Simulation summary

α-cristobalite SiO₂(101) at a hydroxyl coverage of 4.9 nm⁻² (one OH per silanol Si), reaction O-AlH2(NEtMe2)* + NH3 → O-AlH(NH2)(NEtMe2)* + H2 (co-reactant's ligand exchange; following O-H* + AlH3(NEtMe2) → O-AlH2(NEtMe2)* + H2; the grafted Al is bonded to one O of the surface), simulation box cross-sectional area: 1.63 nm2 | r²SCAN+rVV10 (remark: charges from the smooth valence density) | q_Bader(reacting O) at the TS: -1.52 e | q_Bader(reacting Al) at the TS: 2.39 e | q_Bader(reacting N) at the TS: -1.47 e